{"formula": "MoRuP", "sg": "Pnma", "case": "no spin", "xc": "r2SCAN meta-GGA", "volume [Å³ per atom]": 13.4}
{"formula": "As2 Ni1 Rb1 Ta1", "sg": "I-4m2", "xc": "r2SCAN meta-GGA", "volume [Å³ per atom]": 23.4}
{"formula": "B1 Ni4 P1", "sg": "P4/mmm", "xc": "r2SCAN meta-GGA", "volume [Å³ per atom]": 10.5}
{"formula": "Ac2ZrTiO6", "sg": "P21/c", "xc": "r2SCAN meta-GGA", "volume [Å³ per atom]": 14.1}